DFT results

hexagonal AgZnZr (P6̄m2) by DFT-LDA => formation energy per atom -0.2 eV/atom
TiNb2Ga (P4/mmm) by GGA-PBEsol => formation energy per atom -0.3 eV/atom
orthorhombic CHfV₂ (Cmmm) by r²SCAN => formation energy per atom -0.4 eV/atom
Nb2Mn3Si (R-3m) by MACE-MPA-0 (machine-learned potential) => formation energy per atom -0.4 eV/atom
monoclinic Ag₂Au₃Cd₃ (C2/m) by MACE-MPA-0 (machine-learned potential) => formation energy per atom -0.1 eV/atom
hexagonal Mo₂S₈TiW (P6̄m2) by vdW-DF2 => formation energy per atom -1.0 eV/atom
trigonal NbReSSe₃ (P3m1) by SOGGA (remark: doubtful: it includes the strain energy of another functional's geometry) => formation energy per atom -0.6 eV/atom
monoclinic Ge₄S₂SnTe₃ (Cm) by optB86b-vdW => formation energy per atom -0.3 eV/atom
orthorhombic AlAsGa₂Sb₂ (Imm2) by AM05 (remark: doubtful: it includes the strain energy of another functional's geometry) => formation energy per atom -0.2 eV/atom
trigonal As₃GaIn₃Sb (P3m1) by PET-OMat-S (machine-learned potential) => formation energy per atom -0.2 eV/atom
monoclinic As₃CdGeIn₂Sb (Cm) by HSE => formation energy per atom -0.2 eV/atom
CoPt2Sn (P4/mmm) by DFT-LDA (remark: not the ground state) => formation energy per atom -0.3 eV/atom
trigonal Se₃TeTiZr (P3m1) by r²SCAN (remark: doubtful: it includes the strain energy of another functional's geometry) => formation energy per atom -1.3 eV/atom
monoclinic AsS₂Sc (C2/c) by LAK (remark: doubtful: it includes the strain energy of another functional's geometry) => formation energy per atom -1.1 eV/atom
orthorhombic Cd₄SSe₃ (Pmn2₁) by SevenNet-l3i5 (machine-learned potential) => formation energy per atom -0.6 eV/atom
low-pressure magnesium boronitride by GGA-PBEsol => formation energy per atom -0.9 eV/atom